Computed values

- K2PdClBr3 (space group Amm2, orthorhombic): SCAN+rVV10 heat of formation -1.5 eV/atom
- Pb4CdS3Se2 (space group I4mm, tetragonal): r²SCAN heat of formation -0.7 eV/atom
- CaMgPH (space group R-3m, rhombohedral): r²SCAN heat of formation -0.9 eV/atom
- K2BiF6 (space group P-3m1, trigonal): GGA-PBEsol heat of formation -2.4 eV/atom
- Ta2Cu (space group P21/m, monoclinic): HSE06 heat of formation 0.1 eV/atom
- Fr4ZnAsP (space group R3m, rhombohedral): PET-MAD-S 1.6 (machine-learned potential) heat of formation -0.5 eV/atom
- K2CaCdBiSb (space group I212121, orthorhombic): PET-MAD-S 1.6 (machine-learned potential) heat of formation -0.8 eV/atom
- In4AlPSb4 (space group R3m, rhombohedral): HSE06 heat of formation -0.2 eV/atom
- Mg2La2Ag2Si3Ge (space group C2): PET-MAD-S 1.6 (machine-learned potential) heat of formation -0.6 eV/atom
- BaSr3CaTe5 (space group Cm, monoclinic): MACE-MPA-0 (machine-learned potential) heat of formation -1.7 eV/atom
- LaTaSbO (space group P4/nmm): GGA-PBEsol heat of formation -1.7 eV/atom
- BaCaSb2N2 (space group P-4m2): r²SCAN heat of formation -0.4 eV/atom
- Ta2PtGa3 (space group R-3m, rhombohedral): GGA-PBEsol heat of formation -0.4 eV/atom
- TiVInC (space group P-3m1, trigonal): GGA-PBEsol heat of formation -0.6 eV/atom
- SrNi2Sb2 (space group P-3m1): HSE06 heat of formation -0.4 eV/atom
- ordered Zr0.5Hf0.5Zn2 (space group F-43m, cubic): r²SCAN+rVV10 heat of formation -0.3 eV/atom
- RbAgH2Br4 (space group I222, orthorhombic): MACE-MPA-0 (machine-learned potential) heat of formation -0.8 eV/atom
- BaMg4Ge3 (space group P4/mmm, tetragonal): HSE06 (remark: doubtful: it includes the strain energy of another functional's geometry) heat of formation -0.5 eV/atom
- MgCd2Zn3Se6 (space group Pmm2, orthorhombic): LDA (remark: doubtful: it includes the strain energy of another functional's geometry) heat of formation -0.7 eV/atom
- Cd2BiSbO6 (space group R-3, rhombohedral): LDA heat of formation -1.3 eV/atom
- Lu2ZrRh (space group P4/mmm, tetragonal): PET-OMat-S (machine-learned potential) heat of formation -0.4 eV/atom
- ordered HgS0.8Te0.2 (space group I-4, tetragonal): r²SCAN heat of formation -0.2 eV/atom
- HfZrPt2Se4Te4 (space group C2/m, monoclinic): optB88-vdW (remark: doubtful: it includes the strain energy of another functional's geometry) heat of formation -0.6 eV/atom
- AlPSnS (space group P3m1, trigonal): PET-OMat-S+D3(BJ) (machine-learned potential) heat of formation -0.4 eV/atom
- InGa3Te4I4 (space group P1, triclinic): HSE06+D3(BJ) heat of formation -0.6 eV/atom
- BaPdTe (space group F-43m): HSE06 (remark: doubtful: it includes the strain energy of another functional's geometry) heat of formation -1.3 eV/atom
- YLuPdZnO6 (space group R3, rhombohedral): WC heat of formation -2.2 eV/atom
- ZrWSe2Te2 (space group P-6m2, hexagonal): SOGGA (remark: doubtful: it includes the strain energy of another functional's geometry) heat of formation -0.5 eV/atom
- Pb3CdSn2Te6 (space group Amm2): rev-vdW-DF2 (remark: doubtful: it includes the strain energy of another functional's geometry) heat of formation -0.3 eV/atom
- Rh2Sb (space group Fm-3m, cubic): RPA@r²SCAN heat of formation -0.3 eV/atom
- TlSrBr3 (space group R3c, rhombohedral): LDA heat of formation -1.8 eV/atom
- CuInSn2O6 (space group R3): r²SCAN heat of formation -1.5 eV/atom